| Compound | Symmetry | Case | Method | Remark | Result | measured |
|---|---|---|---|---|---|---|
| Ag2BrI | R3m | S-for-Br substitution (S_Br), site fraction 1/7 | DFT-LDA | doubtful | net spin magnetization integrated over the cell 0.000 μ_B; largest local magnetic moment (spin contribution) 0.000 μ_B | - |
| InSbSeTe2 | R3m | - | PET-OMAD-S+D3(BJ) (machine-learned potential) | - | heat of formation -0.25 eV atom⁻¹ | - |
| TaNbN2 | P-6m2 | - | TPSS | - | computed energy gap between occupied and unoccupied states 0.000 eV | - |
| CrB-type MoB | - | (001) slab, 6.1 Å slab | GGA-PBEsol | - | computed electronic band gap 0.00 eV | bulk MoB (β, Cmcm): band gap = 0 eV (metallic, no gap) |
| CoCuAl2 | Pmn21 | - | PW91 | doubtful: it includes the strain energy of another functional's geometry | heat of formation -0.33 eV atom⁻¹ | - |
| TiGeSi | Fdd2 | (100) slab, 3.7 Å slab | GGA-PBEsol | - | surface energy 1.86 J m⁻² | - |
| InAlTe3 | R-3 | (0001) surface, 19.5 Å film | PET-MAD-S 1.6 (machine-learned potential) | - | surface energy 0.02 J m⁻² | - |
| PtPdSi2 | Pmn21 | (100) slab, 7.1 Å slab | GGA-PBE | - | vacuum work function 4.80 eV | - |
| TiPtSi2 | Pmn21 | - | MACE-MPA-0 (machine-learned potential) | without LO-TO splitting | highest-frequency Γ mode without LO–TO splitting 311 cm^-1 | - |
| In2GaAlN4 | Cm | - | HSE06@PBE | - | computed electronic band gap 1.79 eV | - |
| Ga4PSb3 | Amm2 | - | GGA-PBEsol | doubtful | shear modulus (VRH average) 31.75 GPa; modulus of elasticity (Hill average) 80.31 GPa; polycrystalline Poisson's ratio ν (Hill average) 0.265; empirical Vickers hardness estimate 4.794 GPa; longitudinal sound speed in the polycrystalline material 4.316 km s⁻¹; S-wave velocity of the polycrystalline material 2.441 km s⁻¹ | - |
| alpha-quartz SiO2 | - | (10-10) slab, 11.4 Å slab | HSE06 hybrid DFT | doubtful: the cell's symmetry or starting geometry may have kept it from a lower structure | IP 8.51 eV | SiO2 (amorphous): ionisation energy = 9.4 eV |
| MgZnO2 | - | (110) film, roughly 8 Å in thickness, a {100} face of the cubic parent, outermost zinc substituted with germanium | PBE0@PBE | - | computed minimum direct band gap 5.052 eV | - |
| Sn2SiGeSe8 | - | sheet | GGA-PBE | - | IP 5.74 eV | - |
| orthorhombic FeB4 | - | (010) slab, 5.3 Å slab | r2SCAN meta-GGA | doubtful: it includes the strain energy of another functional's geometry | surface energy 3.96 J m⁻² | - |
| SnSiGe2 | Fmm2 | (010) surface, 9.9 Å film, hydrogen-capped | PBE+D3 | - | electron affinity χ 3.94 eV | - |